DFT results

[r2SCAN meta-GGA] K4SrCd3Bi4 (space group I-42m): average volume per atom = 36.5 Å³/atom
[v2-sregTM] (100) Hf3C2O surface (space group C2/m), d_slab = 4.9 Å: DOS near E_F (about ±0.2 eV) = 0.542 states/eV per atom